DFT results

RPBE//rev-vdW-DF2 gives the SiH2* ⟶ SiH* + H* dissociation on the mixed Ru/Si-terminated (110) facet of RuSi (CsCl type) an Ea from the adsorbed reactant of 0.57 eV.
RPBE//r2SCAN+rVV10 predicts that initially bare Si0.5Ge0.5(100), with buckled dimers (p(2×2)), after adsorbing 9.8 Br per nm² (periodic surface cell, 1.23 nm² in area) (remark: a rebuilt layer, which a real surface needn't reach; one random arrangement of the alloy; r2SCAN+rVV10 missed its lab check on level shifts) has a change in vacuum level on surface modification, aligned to the potential in the slab interior of 0.19 eV.
r2SCAN-D4//rev-vdW-DF2 predicts that solid C2H10BN (SMILES [BH3-][NH+](C)C) (molecular solid, P21/c, 4 f.u. per primitive cell) (remark: the same calculation in rev-vdW-DF2 missed its lab check on differences between like compounds) has a sublimation energy at 0 K without ZPE of 77.2 kJ mol⁻¹, a Δ_subH at 298 K of 71.8 kJ mol⁻¹ and a static sublimation energy (D4 dispersion term only) of 21.2 kJ mol⁻¹.
r2SCAN on HSE06 geometries gives substitutional Zn complexed with interstitial C in diamond cubic Si (space group Fd-3m, No. 227) (charge -1, spin 1/2, about C2v symmetry, nucleus: Si with 4 Si at 2.37 to 2.46 Å, 3.84 Å from the atom with the most spin, mean of 2 alike) (remark: a lower, rearranged state exists; the isotropic part lacks core polarization) an A_iso(²⁹Si) of 5.31 MHz and a ²⁹Si anisotropic HFCC A_aniso (A∥ = A_iso + 2A_aniso) of 0.05 MHz.
LAK on r2SCAN geometries gives the Fd-3m germanium host with indium impurities at 3.12% occupancy of the Ge site (1.4×10²¹ cm⁻³) (non-SOC calculation, ordered array of neutral impurities, host at its undoped r2SCAN lattice constants, conduction band edge defined at L) (remark: not checked against measurements) a conduction band edge shift ΔEc on doping (lowest split level) of 0.047 eV, a CB-edge spectral weight in the lowest split level of 72 %, an E(2nd-lowest split CBM level, doped) − E_CBM(undoped) of 0.369 eV and an unfolded spectral weight of the second-lowest component of the split conduction band minimum of 17 %.
PBEsol on r2SCAN+rVV10 geometries gives a perovskite cell of 8 SrHfO3 units with 4 of its strontium atoms replaced by barium (one SQS supercell at zero stress, Pmm2 symmetry, apc ≤ bpc ≤ cpc) (remark: this method missed its lab check) an optical dielectric constant along the a axis of 4.57, a high-frequency relative permittivity ε∞ in the b direction of 4.57 and a clamped-ion dielectric constant in the c direction of 4.63.
r2SCAN-D4//ωB97X-D3(BJ) predicts that the gas-phase dissociative electron attachment e⁻ + SiMe(OH)2 → Si(OH)2 + CH3⁻ (remark: not checked against measurements) has a thermochemical threshold at 0 K of 1.96 eV.
DD-r2SCAN gives a Ga-on-N antisite defect in hexagonal GaN (μ_tot(q = +2) = 2 μB, μ_tot(q = +1) = 3 μB) a trap level Et − Ev (2+/+) of 1.32 eV and a trap depth Ec − Et (2+/+) of 2.37 eV.
DD-RSH-CAM predicts that Zr on Hf's site in monoclinic HfO2 (space group P21/c) (remark: this charge state isn't settled) has a nearest-neighbour Zr–O distance, charge state +2 of 2.04 Å, a Δr(Zr) from the lattice site, q = +2 of 0.21 Å, a nearest-neighbour Zr–O distance, charge state 0 of 2.03 Å, a Δr(Zr) from the lattice site, q = 0 of 0.01 Å, a nearest-neighbour Zr–O distance, charge state -1 of 2.11 Å and a Δr(Zr) from the lattice site, q = -1 of 0.07 Å.
r2SCAN+rVV10 gives Cu_n (n = 2) on an α-cristobalite SiO2(101) slab with 4.9 surface Si-H bonds per nm² (lowest-lying isomer found, unreacted with the support) (remark: this method missed its lab check) a binding energy per atom relative to isolated adatoms (positive = bound) of 1.32 eV, an energy to remove one atom from the cluster as an isolated adatom of 2.64 eV, a formation energy per atom relative to the bulk metal of 2.46 eV and an Eb/n relative to isolated gas-phase atoms (positive = bound) of 1.67 eV.
HSE06-D3(BJ) on r2SCAN+rVV10 geometries predicts that one He atom on free-standing monolayer 1H-MoS2 with one Mo vacancy (at the top of the permeation barrier) has a calculated band gap at Γ for a periodic sheet of 80 atoms of 1.04 eV.
scalar-relativistic r2SCAN predicts that a two-atom system of uncharged P and Ge in free space (lowest electronic state found, head-on collision, vs. center-of-mass energy) (remark: not checked against measurements) has a minimum internuclear distance at a collision energy of 1000 eV of 0.4915 Å and a minimum internuclear distance at a collision energy of 3000 eV of 0.3252 Å.
HSE06 ΔSCF on r2SCAN geometries predicts that an O atom (of a hydroxyl; neighbours Zn at 2.02 Å (which has 4 O), In at 2.29 Å (6 O), Zn at 2.32 Å (5 O); H at 0.970 Å; 0.97 Å from the defect) at interstitial H (charge +1; as a hydroxyl; nearest metals Zn at 2.3 Å, Zn at 2.6 Å, Zn at 2.7 Å, In at 2.8 Å and In at 2.8 Å) in amorphous In-Ga-Zn-O (In:Ga:Zn = 4:2:3) (remark: a learned potential made the glass; without the cell's charged background, about 0.2 eV higher per unit of positive charge) has a ΔBE(O 1s) relative to the O mean in the defect-free film of 1.76 eV.
PBE0-D3(BJ) predicts that the gas-phase reaction TiCp(NMe2)3 + SiH4 → TiCpH(NMe2)2 + SiH3(NMe2) (remark: not checked against measurements; a lower saddle may have been missed) has a one-step enthalpic barrier at 298 K, measured from the isolated reactants of 74.5 kJ mol⁻¹ and an activation entropy at 298 K and 1 bar for a single step, relative to separated reactants of -181 J/(mol K).
r2SCAN+rVV10 predicts that Ag_6/InP(110) (clean surface) (lowest-lying isomer found, unreacted with the support) (remark: this method missed its lab check; a larger cell may hold a lower, longer shape) has a binding energy per atom relative to isolated adatoms (positive = bound) of 0.50 eV, a formation energy per atom relative to the bulk metal of 0.72 eV, an Eb/n relative to isolated gas-phase atoms (positive = bound) of 2.45 eV, an E_frag (4 + 2 atoms, fragments adsorbed) of -0.20 eV and an E_frag (3 + 3 atoms, fragments adsorbed) of 0.47 eV.
HSE06 on r2SCAN geometries gives an O atom (bonded to 1 In and 4 Zn; 2.92 Å from the defect) at an O vacancy holding two H (charge 0; as two H on metals; the missing O was bonded to 1 In and 3 Zn; nearest metals Zn at 2.1 Å, Zn at 2.1 Å, Zn at 2.3 Å, In at 2.3 Å and Zn at 3.2 Å) in amorphous In-Zn oxide (In:Zn = 1:3) (remark: such values missed their lab check; a learned potential made the glass) a C_Q (e²qQ/h) of ¹⁷O of 1.62 MHz.